DFT results

| Crystal | Symmetry | Theory | Remark | Weak-field ordinary Hall coefficient at 295 K with the magnetic field along the a axis [×10⁻¹⁰ m³/C] | low-field ordinary R$_{H}$ (295 K, H ∥ c) [×10⁻¹⁰ m³/C] | Direction-averaged initial slope dρ_H/dB of the ordinary Hall resistivity at 295 K (negative if electron-like) [×10⁻¹⁰ m³/C] | 295 K Hall mobility calculated from directional means (phonon scattering only) [cm²/(V s)] |
|---|---|---|---|---|---|---|---|
| NiAs-type PtSb | P6$_{3}$/mmc, hexagonal | r2SCAN + Boltzmann transport with electron-phonon scattering | this method missed its lab check on Hall coefficients for a constant mean free path | -0.736 | -1.73 | -1.07 | 5.9 |